Simulation summary

Within DFT-r2SCAN, Ru3ZnZr4 (space group Pmmm) is found to have an Im ε_inter at ħω = 3 eV of 18 and an Im ε_inter at ħω = 5 eV of 12.
Within DFT-r2SCAN, RhSn2Zr6 (space group P-62m) is found to have an Im ε_inter at ħω = 0.5 eV of 42, an Im ε_inter at ħω = 0.75 eV of 31, an Im ε_inter at ħω = 1 eV of 28, an Im ε_inter at ħω = 1.25 eV of 28, an Im ε_inter at ħω = 1.5 eV of 26 and an Im ε_inter at ħω = 2 eV of 19.
MgRu5Y6 (space group Immm) was studied in DFT-r2SCAN, where its 4d orbital population per Y atom (occupied states) equals 2.1, its normalized first moment of the occupied Y 4d projected density of states about EF equals -1.77 eV, its 4d orbital population per Ru atom (occupied states) equals 7.5 and its normalized first moment of the occupied Ru 4d projected density of states about EF equals -1.48 eV.
Within r2SCAN+U, Cs2KMo3F12 (space group R-3m) is found to have an effective mass of electrons of 1.40 m0.
Within DFT-r2SCAN, Mg3Ag4In2Ga2 (space group P-3m1) is found to have a mean Bader basin volume V_Bader of Mg of 6.9 Å^3, a mean Bader basin volume V_Bader of Ag of 26.4 Å^3, a mean Bader basin volume V_Bader of In of 25.7 Å^3 and a mean Bader basin volume V_Bader of Ga of 21.7 Å^3.
Within r2SCAN+rVV10, C14H14BrNO3 (space group P-1) is found to have a hole effective mass mh* at 2° to the [110] axis of 5.3 m0.
Within DFT-r2SCAN, Nb6SnTe (space group Pm-3) is found to have a Bader partial charge averaged over Nb sites of 0.35 e, a Bader partial charge averaged over Sn sites of -0.92 e and a Bader partial charge averaged over Te sites of -1.19 e.
Within DFT-r2SCAN, Mo3Rh4 (space group Immm) is found to have a 4d orbital population per Mo atom (occupied states) of 5.1, a normalized first moment of the occupied Mo 4d projected density of states about EF of -2.80 eV, a 4d orbital population per Rh atom (occupied states) of 8.2 and a normalized first moment of the occupied Rh 4d projected density of states about EF of -3.09 eV.
PaRb3Te4 (space group Cmmm) was studied in r2SCAN+rVV10, where its mean Bader basin volume V_Bader of Rb equals 30.6 Å^3, its mean Bader basin volume V_Bader of Pa equals 23.0 Å^3 and its mean Bader basin volume V_Bader of Te equals 54.4 Å^3.
Mn2O7Sr2Y (space group P21/m) was studied in r2SCAN+U, where its logarithmic volume derivative of the magnetic moment equals 0.45 and its bulk modulus (K) equals 155 GPa.
CoSc6Se5 (space group C2/m) was studied in DFT-r2SCAN, where its principal component of the electric field gradient at the cobalt site equals 8.20 ×10²¹ V/m², its quadrupole asymmetry parameter for cobalt equals 0.34, its magnitude of e²qQ/h at the Co site equals 83.3 MHz and its Co NQR frequency ν_NQR (highest line) equals 17.6 MHz.
Within DFT-r2SCAN, CuF8InLi2 (space group Cmmm) is found to have an atomic volume of 11.2 Å3/atom.
Within r2SCAN+rVV10, Cs3Y2Br9 (space group R-3c) is found to have a bulk elastic modulus of 16 GPa.
Within r2SCAN+rVV10, S16SrTi8 (space group P-3m1) is found to have an optical absorption per unit volume of a small spherical particle in water between 400 and 700 nm of 16 μm²/μm³ and an optical absorption per unit volume of a small spherical particle in water between 700 and 1350 nm of 3.9 μm²/μm³.
BO8RbSi3 (space group C2) was studied in DFT-r2SCAN, where its hole band mass in a direction inclined at 12° to [001] equals 3.2 m0 and its m* of holes at 12° from the normal to (100) equals 7.0 m0.
Within DFT-r2SCAN, Fe2Ni2Ir (space group C2/m) is found to have a worst-axis ρ0λ of 14.9 ×10⁻¹⁶ Ω m² and a transport spin polarization of 54 %.
Ag7S6Ta (space group Cm) was studied in r2SCAN with spin–orbit coupling, where its magnitude of the valence-band spin splitting equals 23 meV, its spin-splitting parameter α of the valence band equals 0.14 eV Å, its spin splitting of the conduction band equals 0.00 meV and its conduction band spin splitting parameter αc equals 0.06 eV Å.
LaRhGeO (space group P4/nmm) was studied in DFT-r2SCAN, where its principal component of the electric field gradient at the germanium site equals -2.21 ×10²¹ V/m², its quadrupole asymmetry parameter for germanium equals 0.00, its magnitude of e²qQ/h at the Ge site equals 10.5 MHz, its Ge NQR frequency ν_NQR (highest line) equals 1.75 MHz, its principal component of the electric field gradient at the oxygen site equals 0.59 ×10²¹ V/m² and its quadrupole asymmetry parameter for oxygen equals 0.00.
perovskite MnO3Sm was studied in r2SCAN+U, where its average manganese spin moment with its induced spin polarisation included equals 4 μ_B.
ErIr2Si2 (space group I4/mmm) was studied in DFT-r2SCAN, where its Bader partial charge averaged over Er sites equals 1.73 e, its Bader partial charge averaged over Ir sites equals -1.66 e and its Bader partial charge averaged over Si sites equals 0.80 e.
Within DFT-r2SCAN, Cu6NiPd (space group P4/mmm) is found to have an ωp of 6.38 eV, a √⟨v_F²⟩ of 6.66 ×10⁵ m/s, a figure of merit ρ0λ of 8.55 ×10⁻¹⁶ Ω m², a minimum plasma frequency of 6.37 eV, a plasma frequency along the direction where it is highest of 6.38 eV and a ρ × λ (best axis) of 8.32 ×10⁻¹⁶ Ω m².
Ba2CeThN4 (space group P2/m) was studied in DFT-r2SCAN, where its effective mass of electrons equals 0.49 m0.
CsF10O6Re3 (space group P-1) was studied in DFT-r2SCAN, where its E_above_hull equals 0.0 meV/atom, its cohesive energy per atom equals 4.75 eV/atom, its mass density equals 4.83 g/cm3 and its heat of formation with spin-orbit effects included equals -2.280 eV/atom.
Within DFT-r2SCAN, Al2CoIr2MnZr2 (space group P-4m2) is found to have a DOS(EF) (with SOC) of 0.27 per eV per atom and an atomization energy per atom with SOC of 5.63 eV/atom.